DFT results

Crystal & Symmetry & Method & Result \\
\hline
Nb$_6$FeAl$_2$ & P$\bar{6}$2m & r²SCAN & resistivity–mean free path product along the worst axis 35.5 ×10⁻¹⁶ Ω m²; current spin polarisation P 9 % \\
Fe$_5$Co$_3$ & I4/mmm & r²SCAN & resistivity–mean free path product along the worst axis 15.9 ×10⁻¹⁶ Ω m²; current spin polarisation P 90 % \\
Ti$_3$Ru$_4$In & R$\bar{3}$m & r²SCAN & resistivity–mean free path product along the worst axis 14.9 ×10⁻¹⁶ Ω m² \\
Sc$_6$PtAs$_2$S$_3$ & C2/m & r²SCAN & resistivity–mean free path product along the worst axis 38.8 ×10⁻¹⁶ Ω m² \\
GdMnSi & P4/nmm & r²SCAN & resistivity–mean free path product along the worst axis 51.7 ×10⁻¹⁶ Ω m²; current spin polarisation P 16 % \\
Pd$_3$PtGe & C2/m & r²SCAN & resistivity–mean free path product along the worst axis 20.7 ×10⁻¹⁶ Ω m² \\
KPtS2O9 & P-1 & r²SCAN & resistivity–mean free path product along the worst axis 531 ×10⁻¹⁶ Ω m²; current spin polarisation P -99 % \\
Y$_2$AuAl$_2$ & C2/m & r²SCAN & resistivity–mean free path product along the worst axis 43.9 ×10⁻¹⁶ Ω m² \\